Computed values

With DFT-PBEsol, we obtain for Pd5InAs (P4/mmm) a net magnetic moment of 0.0 μB per atom.